* InGaGeAs2 (Imm2): r2SCAN+rVV10 D_calc 5.47 g/cm3, formation energy with respect to competing phases 57 meV atom⁻¹, E_coh per atom 3.44 eV atom⁻¹
* WSrON2 (Pc, No. 7): r2SCANh E_f -1.6 eV atom⁻¹
* BiPbSe3 (Cm, No. 8), nonmagnetic calculation: r2SCAN+rVV10 E_f -0.4 eV atom⁻¹
* AgPt2HfLi2 (103) surface (P4/mmm, No. 123): GGA-PBEsol E_surf 1.3 J m-2
* NaLu3Si2O9 (P21/c): r²SCAN shear elastic modulus 70 GPa, Young's modulus E 177 GPa
* TaZrHf2B4 (Pm, No. 6): r²SCAN magnetic moment per atom 0.0 μ_B/atom
* In2Cd2MgAs2Se2S (Imm2, No. 44): r²SCAN shear elastic modulus 21 GPa, Young's modulus E 56 GPa
* Rh2SrB3 (I4/mmm, No. 139): GGA-PBEsol magnetic moment per atom 0.0 μ_B/atom